First-principles data

formula	system	method	remark	result
gaseous Y(SH)3	name: tris(sulfanyl)yttrium	binary-encounter-Bethe (BEB) theory on Hartree-Fock orbitals with an ωB97M-V threshold	not checked against measurements; Hartree-Fock's electronic state may differ from DFT's	peak total electron-impact ionization cross section 16.2 Å²; electron energy at the peak of the ionization cross section 61 eV
gaseous RhF(OH)	name: fluoro(hydroxo)rhodium	binary-encounter-Bethe (BEB) theory on Hartree-Fock orbitals with an ωB97M-V threshold	not checked against measurements; Hartree-Fock's electronic state may differ from DFT's	peak total electron-impact ionization cross section 7.24 Å²; electron energy at the peak of the ionization cross section 100 eV
gaseous InMe2(acac)	name: (acetylacetonato)dimethylindium	binary-encounter-Bethe (BEB) theory on Hartree-Fock orbitals with an ωB97M-V threshold	not checked against measurements	peak total electron-impact ionization cross section 23.4 Å²; electron energy at the peak of the ionization cross section 81 eV
gaseous CuF(NH2)	name: amidofluorocopper	binary-encounter-Bethe (BEB) theory on Hartree-Fock orbitals with an ωB97M-V threshold	not checked against measurements; Hartree-Fock's electronic state may differ from DFT's	peak total electron-impact ionization cross section 6.21 Å²; electron energy at the peak of the ionization cross section 125 eV
gaseous Me2C=CH2	name: isobutene	binary-encounter-Bethe (BEB) theory on Hartree-Fock orbitals with an ωB97M-V threshold	-	peak total electron-impact ionization cross section 10.2 Å²
gaseous TiI3	name: titanium triiodide	binary-encounter-Bethe (BEB) theory on Hartree-Fock orbitals with an ωB97M-V threshold	not checked against measurements; its ionization threshold is unsure; Hartree-Fock's electronic state may differ from DFT's	peak total electron-impact ionization cross section 18.2 Å²; electron energy at the peak of the ionization cross section 56 eV
gaseous Si(NSi2H6)	name: (disilylamido)silicon	binary-encounter-Bethe (BEB) theory on Hartree-Fock orbitals with an ωB97M-V threshold	not checked against measurements	peak total electron-impact ionization cross section 13.7 Å²; electron energy at the peak of the ionization cross section 60 eV
gaseous MoF2Cl	name: chlorodifluoromolybdenum	binary-encounter-Bethe (BEB) theory on Hartree-Fock orbitals with an ωB97M-V threshold	not checked against measurements; Hartree-Fock's electronic state may differ from DFT's	peak total electron-impact ionization cross section 8.69 Å²; electron energy at the peak of the ionization cross section 92 eV